Computed values

## 4H-SiC(000$\bar{1}$) with one H per top C atom, after an uptake of 12.2 H nm⁻², lateral cell area of 0.98 nm²
r²SCAN+rVV10 results
remark: a rebuilt layer, which a real surface needn't reach; from a provisional projection; on the hexagonally stacked one of this polytype's two terraces
bond-averaged ICOHP before surface treatment for the retained back bonds to carbon of a raised surface silicon atom binding 3 added H: -7.27 eV
mean ICOHP of unbroken Si–C backbonds after surface modification (lifted surface Si bound to 3 added H): -6.64 eV